Simulation summary

## gaseous MoOCl3, name: trichlorooxomolybdenum
binary-encounter-Bethe (BEB) theory on Hartree-Fock orbitals with an ωB97M-V threshold results
remark: not checked against measurements; Hartree-Fock's electronic state may differ from DFT's
total ionization cross section at an incident electron energy of 70 eV: 13.4 Å²
total ionization cross section at an incident electron energy of 100 eV: 13.2 Å²
total ionization cross section at an incident electron energy of 200 eV: 10.7 Å²
total ionization cross section at an incident electron energy of 500 eV: 6.34 Å²
total ionization cross section at an incident electron energy of 1000 eV: 3.86 Å²

## rutile germanium oxide, Cu_{Ge} defect, most stable geometry for each charge state
r2SCAN results
remark: the supercell may bias an open shell's anisotropy; not checked against measurements
gradient of formation energy against tensile biaxial strain, (001) plane, charge -1, p-type limit (E_F at VBM): -37 meV/%
formation energy change per unit tensile strain under [100] uniaxial stress, q = -1, E_F at the valence band maximum: -10 meV/%

## reaction 2 AlH3(N(CH3)3)(g) + 2 MoOCl4(g) → Mo(s) + MoO2Cl2(g) + 2 AlCl3(g) + 2 N(CH3)3(g) + 3 H2(g)
ωB97M(2) with measured sublimation enthalpies results
remark: the same calculation in ωB97M-V missed its lab check
reaction enthalpy at 298 K: -6.50 eV

## pristine CoSi2(111) terminated by a complete Si–Co–Si triple layer, surface Si atom (bonded to 3 Co, and to Cl and Mo of the adsorbate; 0.3 Å above the adsorbate-free surface's top heavy atom) beside reacted MoCl5 (split into Cl3Mo (on Co and Si), Cl (on Co and Si) and Cl (on Si)), surface coverage 0.91 nm⁻²
PBEsol ΔSCF on r2SCAN+rVV10 geometries results
remark: its lab check passed, but had no case like this; other products may be lower
E_B(Si 2p3/2) (E_F = 0, calibrated to one experimental line): 99.67 eV
Si 2p3/2 binding energy shift relative to the substrate peak: 0.09 eV

## amorphous Ga2O3, O atom (bonded to 3 Ga; 3.45 Å from the defect) (the lower in shift of 2 such) at an O vacancy holding one H (charge -1; as H on metal; the missing O was bonded to 4 Ga; nearest metals Ga at 1.2 Å, Ga at 1.5 Å, Ga at 3.2 Å, Ga at 3.4 Å and Ga at 3.4 Å)
r2SCAN results
remark: not checked against measurements; a learned potential made the glass; metals trap two of the electrons, and in HSE06 such forms are almost never as stable as charge +1; without the cell's charged background, about 0.2 eV higher per unit of positive charge; with the core hole its sign may differ
initial-state O 1s binding energy relative to the average for oxygen in the defect-free film: -0.37 eV
change in the atom's initial-state O 1s binding energy on introducing the defect: 0.00 eV

## NiBe [Pm-3m]
r2SCAN + Boltzmann transport results
remark: this method missed its lab check; the phonons aren't converged; the lattice has imaginary phonons at 295 K in one or more functionals
phonon-limited electrical resistivity at 373 K: 8.32 μΩ·cm
phonon-limited electrical resistivity at 673 K: 15.0 μΩ·cm

## Si(100)-2×1:H, with a single H on every dimer atom, reaction BCl3 → BCl2* + Cl* (opening one of the surface's Si-Si bonds), cell footprint 1.18 nm², gas pressure set to 10 Pa
transition-state theory on optB88-vdW//r2SCAN+rVV10 results
remark: r2SCAN+rVV10 missed its lab check on sticking probabilities; with estimated vibrations
log10 of the net turnover frequency in s⁻¹ at 150 °C, neglecting competing reactions: -17.4
log10 of the net turnover frequency in s⁻¹ at 250 °C, neglecting competing reactions: -14.0
log10 of the net turnover frequency in s⁻¹ at 350 °C, neglecting competing reactions: -11.7
log10 of the net turnover frequency in s⁻¹ at 450 °C, neglecting competing reactions: -10.8

## layered perovskite Sr3Ti2O7 (Ruddlesden-Popper) with 1 Al and 1 Nb in place of Ti for every 2 formula units, lowest arrangement found, stress-free, space group Amm2
DD-PBE0 on r2SCAN+rVV10 geometries results
remark: not checked against measurements
computed E_g: 3.74 eV

## reaction of H2O2 with Si(OH)(OSiH3)3 in water to give Si(OH)(OOH)(OSiH3)2 and SiH3(OH), 1 M undissociated species in pure water, implicit solvent only
ωB97M-V/SMD//B3LYP-D4 results
remark: checked against only a few measurements
Gibbs free energy of reaction at 25 °C: 28.9 kJ mol⁻¹
reaction energy (electronic, no ZPE or thermal corrections): 30.2 kJ mol⁻¹

## isolated system of one neutral cesium atom and one neutral bismuth atom, lowest state found, referenced to the free atoms
scalar-relativistic Hartree-Fock results
remark: not checked against measurements; lacks spin-orbit coupling, which matters here
V(r = 1.2 Å): 185.9 eV
V(r = 1.3 Å): 129.0 eV
V(r = 1.4 Å): 91.07 eV
V(r = 1.5 Å): 65.09 eV
V(r = 1.6 Å): 46.86 eV
V(r = 1.8 Å): 24.63 eV

## gallium(III) arsenide, v_{Ga} defect, charge -3, atom: As with 3 Ga at 2.42 Å, 2.2 Å from the defect
r2SCAN ΔSCF results
remark: such values missed their lab check; one k-point can split like atoms by about 0.3 eV
As 3d binding energy shift with respect to the pristine bulk: -1.32 eV
As 3d BE shift due to initial-state effects, relative to the perfect lattice: -1.28 eV
final-state relaxation contribution to the As 3d BE shift from the perfect-lattice value: -0.04 eV

## perovskite BaTiO3 with 1 Ga for Ti and 1 F for O in 8 formula units, lowest arrangement found, stress-free, space group Cm, pseudocubic axes a ≤ b ≤ c
LDA results
remark: not checked against measurements; the cell is polar, so this may be a frozen ferroelectric's response; includes local shifts around the defects
ionic polarization calculated from formal charges: 14.6 μC/cm²

## interstitial H defect in the near-interface region of model 2 of the SiO2/Si(001) stack, bonded to 2 Si (charge +1) or 1 Si (charge -1), 1.9 Å into Si from interface 2
HSE06 results
remark: one site in one model; this method missed its lab check; includes rebonding
defect level for the vertical transition from charge +1 to 0, measured from the silicon valence band edge: 0.95 eV
E_relax after vertical transition (+1 → 0): 0.34 eV
defect level for the vertical transition from charge 0 to +1, measured from the silicon valence band edge: 0.09 eV
E_relax after vertical transition (0 → +1): 0.52 eV
mass-weighted distortion ΔQ (+1/0): 3.9 amu^½ Å

## a-InGaZnO4 at a low density of 5.24 g/cm³, In atom (bonded to 5 O; 3.97 Å from the defect) at interstitial H (charge -1; as H on metal; nearest metals Zn at 1.6 Å, Zn at 1.7 Å, Ga at 2.7 Å, Zn at 3.1 Å and In at 3.1 Å)
r2SCAN results
remark: not checked against measurements; a learned potential made the glass; usually not the lowest form at this charge; without the cell's charged background, about 0.2 eV higher per unit of positive charge; with the core hole its sign may differ
initial-state In 1s binding energy relative to the average for indium in the defect-free film: 0.00 eV
change in the atom's initial-state In 1s binding energy on introducing the defect: -0.03 eV

## wurtzite ZnO with Na on 8.33% of the cation sites and In on 8.33% of the cation sites, stress-free, one quasi-random Zn40Na4In4O48 cell
HSE06 results
remark: the same calculation in r2SCAN+rVV10 missed its lab check
high-frequency dielectric constant perpendicular to the c axis: 3.70
ε_∞,∥: 3.75

## amorphous SiO2 between Mo(110) electrodes with 1.8 more O per nm², Mo atom (bonded to 1 O at 2.29 Å, 8 Mo at 2.52 to 3.15 Å and 1 Si at 2.60 Å; in the electrode's outer plane) in a stack
r2SCAN results
remark: one small model of the interface; the stack has a lower, rebuilt form
ground-state Bader charge of Mo: 0.20 e